{"compound": "Ga5AlNP5", "space_group": "No. 6", "system": "neutral lithium interstitial, 24-atom cell, from the pure elements", "method": "PET-OMat-S (machine-learned potential)", "energy of formation [eV]": -0.3}
{"compound": "Bi2InSe4I", "space_group": "C2/m", "system": "neutral In-on-Bi antisite, 24-atom cell, from the pure elements", "method": "hybrid DFT (HSE06)", "remark": "doubtful: it includes the strain energy of another functional's geometry", "energy of formation [eV]": 0.2}
{"compound": "HfSn3S5Se3", "space_group": "Pm", "system": "neutral Se-on-S antisite (site 5 of 5), 36-atom cell, from the pure elements", "method": "HSE06+D3(BJ)", "remark": "doubtful: it includes the strain energy of another functional's geometry", "energy of formation [eV]": 0.2}
{"compound": "Pt4S3Te5", "space_group": "No. 156", "system": "neutral missing sulfur atom (site 1 of 3), 36-atom cell, from the pure elements", "method": "r²SCAN+D3(BJ)", "energy of formation [eV]": 1.7}
{"compound": "Ge2Si5", "space_group": "No. 8", "system": "neutral missing germanium atom (site 2 of 4), 42-atom cell, Si-rich", "method": "PET-MAD-S 1.6 (machine-learned potential)", "energy of formation [eV]": 3.2}
{"compound": "Mo4SSeTe6", "space_group": "No. 8", "system": "neutral selenium-on-tellurium antisite (site 3 of 6), 24-atom cell, from the pure elements", "method": "r²SCAN+SOC", "remark": "doubtful: it includes the strain energy of another functional's geometry", "energy of formation [eV]": -0.7}
{"compound": "Co2HfCSi", "space_group": "Cmcm", "system": "neutral C interstitial, 30-atom cell, from the pure elements", "method": "DFT (r2SCAN)", "energy of formation [eV]": 2.5}
{"compound": "CdZn3Se3Te", "space_group": "No. 160", "system": "neutral zinc-on-tellurium antisite, 32-atom cell, from the pure elements", "method": "DFT (PBEsol)", "energy of formation [eV]": 3.6}
{"compound": "HfPt9Sn2", "space_group": "No. 123", "system": "neutral missing platinum atom (site 2 of 4), 24-atom cell, from the pure elements", "method": "DFT (r2SCAN)", "energy of formation [eV]": 0.5}
{"compound": "InGa6As4Sb3", "space_group": "No. 1", "system": "neutral antimony-on-gallium antisite (site 2 of 6), 28-atom cell, from the pure elements", "method": "DFT (r2SCAN)", "energy of formation [eV]": 2.2}
{"compound": "VIr6Rh", "space_group": "No. 123", "system": "neutral hydrogen interstitial, 32-atom cell, from the pure elements", "method": "r²SCAN+SOC", "remark": "doubtful: it includes the strain energy of another functional's geometry", "energy of formation [eV]": 0.7}
{"compound": "TiNbMo2Al12", "space_group": "No. 139", "system": "neutral niobium-on-aluminum antisite (next to 8 Al, 2 Mo, 1 Nb and 1 Ti), 32-atom cell, from the pure elements", "method": "mBEEF", "remark": "doubtful: it includes the strain energy of another functional's geometry", "energy of formation [eV]": 1.4}
{"compound": "Hf2ZrFe4Ge4", "space_group": "No. 12", "system": "neutral zirconium-on-hafnium antisite, 33-atom cell, from the pure elements", "method": "DFT (PBEsol)", "energy of formation [eV]": -0.2}
{"compound": "Cu9Zn2Ge", "space_group": "No. 123", "system": "neutral germanium-on-copper antisite (site 3 of 4), 48-atom cell, from the pure elements", "method": "MACE-MPA-0 (machine-learned potential)", "energy of formation [eV]": 0.4}
{"compound": "Fe5Pt2Ni", "space_group": "No. 55", "system": "neutral missing nickel atom, 32-atom cell, from the pure elements", "method": "DFT (PBEsol)", "energy of formation [eV]": 2.0}
{"compound": "Ca2AgGa5", "space_group": "No. 11", "system": "neutral missing silver atom, 32-atom cell, from the pure elements", "method": "hybrid DFT (HSE06)", "remark": "doubtful: it includes the strain energy of another functional's geometry", "energy of formation [eV]": 0.8}
{"compound": "Hf2In4Ga", "space_group": "No. 127", "system": "neutral missing gallium atom, 28-atom cell, from the pure elements", "method": "DFT-LDA", "remark": "doubtful: it includes the strain energy of another functional's geometry", "energy of formation [eV]": 2.5}
{"compound": "Sc2CuGa2", "space_group": "No. 127", "system": "neutral gallium-on-copper antisite, 30-atom cell, from the pure elements", "method": "PET-MAD-S 1.6 (machine-learned potential)", "energy of formation [eV]": -0.8}
{"compound": "Mg2Th", "space_group": "Fd-3m", "system": "neutral B interstitial, 24-atom cell, Mg-rich", "method": "r²SCAN+SOC", "remark": "doubtful: it includes the strain energy of another functional's geometry", "energy of formation [eV]": 1.1}
{"compound": "GaAlAs2", "space_group": "No. 1", "system": "neutral missing aluminum atom (site 2 of 3), 24-atom cell, from the pure elements", "method": "rev-vdW-DF2", "remark": "doubtful: it includes the strain energy of another functional's geometry", "energy of formation [eV]": 3.5}
{"compound": "LiScRhSb", "space_group": "No. 216", "system": "neutral rhodium-on-lithium antisite, 64-atom cell, from the pure elements", "method": "DFT (r2SCAN)", "energy of formation [eV]": 1.0}
{"compound": "MgCdZn2Te4", "space_group": "No. 82", "system": "neutral missing cadmium atom, 40-atom cell, from the pure elements", "method": "r²SCAN+rVV10", "remark": "doubtful", "energy of formation [eV]": 2.9}
{"compound": "Ga2AlP3", "space_group": "No. 9", "system": "neutral aluminum-on-gallium antisite (site 1 of 2), 48-atom cell, from the pure elements", "method": "DFT (r2SCAN)", "energy of formation [eV]": -0.4}
{"compound": "Ti6CSb2", "space_group": "P-62m", "system": "neutral N interstitial, 27-atom cell, from the pure elements", "method": "hybrid DFT (HSE06)", "remark": "doubtful: it includes the strain energy of another functional's geometry", "energy of formation [eV]": -1.7}